DFT results

| formula | space group | system | functional | result |
|---|---|---|---|---|
| rutile germanium dioxide | - | - | GGA-PBEsol | lowest ω_opt(Γ) (< 0 if imaginary) 151.3 cm⁻¹ |
| Sn6SbAs3 | R-3m | - | GGA-PBEsol | density ρ 5.644 g/cc; mean nearest-neighbour (NN) spacing 2.909 Å; a-axis length 9.728 Å; cell length c 11.40 Å; mean bond length between the Sb site and its 6 nearest neighbours 3.063 Å |
| InBNAs | P-6m2 | - | vdW-DF-cx | cell volume per atom 18 A^3/atom |
| spinel CdCr2Se4 | Fd-3m | -2% uniaxial strain along [111] | CHGNet 0.3.0 (machine-learned potential) | E_strained − E_unstrained 1.395 meV per atom; σ (uniaxial, tension positive) -0.894 GPa |